crystal & symmetry & functional & calculated band-gap energy [eV] \\
\hline
MgTcO$_3$ & R3c, No. 161 & HSE & 2.82 \\
Rb$_3$SbTe$_4$ & Pnma, No. 62 & r2SCAN+rVV10 & 0.96 \\